Ga substituting for Zn in LiNbO3-type ZnGeO3 (R3c) (1 in 8) was studied in r2SCAN, where its ΔE$_{sub}$ equals 0.70 eV.